Computed values

Q: What does PBEsol give for Ba3RuFe2O9 (P-3m1)?
A: The electronic DOS in a window of about ±0.4 eV centered on the Fermi energy is 0.441 states/eV per atom, the spin polarization near the Fermi level is 26.18 % and the largest atomic spin magnetic moment is 2.931 μ_B.

Task: estimate the LDA result for Pt2Cu (P3m1).
Answer: electronic DOS in a window of about ±0.4 eV centered on the Fermi energy 0.819 states/eV per atom

Q: What does MGGAC give for a neutral vacancy on the Hf sublattice in HfZrAsP (P-6m2) (32-site supercell)?
A: The electronic DOS in a window of about ±0.4 eV centered on the Fermi energy is 0.343 states/eV per atom.

Q: What does r2SCAN-L give for a Cu atom occupying a Mg lattice site in Mg2AuAg (P4/mmm) (on 1 of 16 sublattice sites)?
A: The electronic DOS in a window of about ±0.4 eV centered on the Fermi energy is 0.279 states/eV per atom.

Task: estimate the r2SCAN+rVV10 result for neutral interstitial H in Nb5Cr (Cmmm) (24-site supercell).
Answer: electronic DOS in a window of about ±0.4 eV centered on the Fermi energy 1.096 states/eV per atom

Q: What does LDA give for a neutral Nb antisite on the Ag site in Nb3Mo3AgAl (R3) (32-site supercell)?
A: The electronic DOS in a window of about ±0.4 eV centered on the Fermi energy is 1.010 states/eV per atom.

Q: What does TM give for ErCu2In (Fm-3m)?
A: The electronic DOS in a window of about ±0.4 eV centered on the Fermi energy is 1.296 states/eV per atom, the spin polarization near the Fermi level is -71.00 % and the largest atomic spin magnetic moment is 2.778 μ_B.

Task: estimate the HSE06 result for a neutral Cu vacancy (next to 2 Au and 10 Cu) in AuCu5 (P-62m) (36-atom cell).
Answer: electronic DOS in a window of about ±0.4 eV centered on the Fermi energy 0.232 states/eV per atom

Q: What does HSE06 give for Ti2Pd2Ni2InAl (P-4m2)?
A: The electronic DOS in a window of about ±0.4 eV centered on the Fermi energy is 0.543 states/eV per atom.

Q: What does LAK give for a Pb atom occupying a Bi lattice site in La4BiAsSe2 (P2/m) (Pb doping level: 25%)?
A: The electronic DOS in a window of about ±0.4 eV centered on the Fermi energy is 0.407 states/eV per atom.

Q: What does r2SCAN give for Bi substituting for Cu (site 2 of 2) in Cu3SbSe4 (I-42m) (1 in 24)?
A: The electronic DOS in a window of about ±0.4 eV centered on the Fermi energy is 0.363 states/eV per atom.

Task: estimate the r2SCAN+rVV10 result for IrPdNi4Ge4Si2 (I4mm).
Answer: electronic DOS in a window of about ±0.4 eV centered on the Fermi energy 0.450 states/eV per atom and mixing enthalpy with respect to P4mm PdNi2Ge2Si and P4mm IrNi2Ge2Si -3.960 meV/atom

Q: What does optPBE-vdW give for Zr3Ta5C8 (C2/m)?
A: The electronic DOS in a window of about ±0.4 eV centered on the Fermi energy is 0.281 states/eV per atom.

Q: What does vdW-DF give for a neutral Y antisite on the Au site (next to 6 Au and 8 Y) in Y4Au5In (P4/mmm) (40-site supercell) (remark: doubtful: the average over energy may be far from the value at the Fermi level itself, and can even change the other way)?
A: The electronic DOS in a window of about ±0.4 eV centered on the Fermi energy is 0.710 states/eV per atom.

Task: estimate the rVV10 result for Nb2AgF12 (P-1).
Answer: electronic DOS in a window of about ±0.4 eV centered on the Fermi energy 0.214 states/eV per atom, Voigt–Reuss–Hill shear modulus 7.99 GPa, isotropic Young's modulus in the Voigt–Reuss–Hill (VRH) scheme 20.86 GPa and VRH Poisson's ratio 0.306

Task: estimate the r2SCAN result for a Si atom occupying an Al lattice site (7-fold site) in SrCu2Al3 (Cmcm) (on 1 of 12 sublattice sites).
Answer: electronic DOS in a window of about ±0.4 eV centered on the Fermi energy 0.206 states/eV per atom

Task: estimate the r2SCAN+D3(BJ)-ATM result for a neutral La antisite on the Sc site (next to 12 Al, 3 La and 1 Sc) in LaSc3Al8 (P3m1) (36-site supercell).
Answer: electronic DOS in a window of about ±0.4 eV centered on the Fermi energy 0.519 states/eV per atom

Task: estimate the HSE03 result for an Al atom occupying a Ga lattice site in YScCu2Ga2 (P-3m1) (on 1 of 12 sublattice sites).
Answer: electronic DOS in a window of about ±0.4 eV centered on the Fermi energy 0.418 states/eV per atom

Q: What does PBEsol give for Fe11Co (P-6m2)?
A: The electronic DOS in a window of about ±0.4 eV centered on the Fermi energy is 1.328 states/eV per atom, the Voigt–Reuss–Hill shear modulus is 198.2 GPa, the isotropic Young's modulus in the Voigt–Reuss–Hill (VRH) scheme is 493.6 GPa, the second-order elastic constant C11 is 596.9 GPa, the second-order elastic constant C12 is 198.6 GPa and the second-order elastic constant C13 is 161.8 GPa.

Task: estimate the AM05 result for a neutral vacancy on the Al sublattice (4-fold site) in Sr2Au4Al3Ge (P-4m2) (40-site supercell).
Answer: electronic DOS in a window of about ±0.4 eV centered on the Fermi energy 0.416 states/eV per atom

Task: estimate the r2SCAN+SOC result for LaAg3Al2 (P6/mmm).
Answer: electronic DOS in a window of about ±0.4 eV centered on the Fermi energy 0.531 states/eV per atom

Task: estimate the HSE06 result for a neutral vacancy on the Pt sublattice in Ru3PtGa4 (R-3m) (32-site supercell).
Answer: electronic DOS in a window of about ±0.4 eV centered on the Fermi energy 0.249 states/eV per atom

Task: estimate the r2SCAN+D3(BJ)-ATM result for VCu3Ru5 (Imm2).
Answer: electronic DOS in a window of about ±0.4 eV centered on the Fermi energy 0.803 states/eV per atom

Q: What does AM05 give for a Cr atom occupying a Pt lattice site in CuAu-I-type PtMn (on 1 of 16 sublattice sites)?
A: The electronic DOS in a window of about ±0.4 eV centered on the Fermi energy is 0.686 states/eV per atom, the spin polarization near the Fermi level is 6.85 %, the total spin moment per cell is 3.794 μ_B and the largest atomic spin magnetic moment is 3.400 μ_B.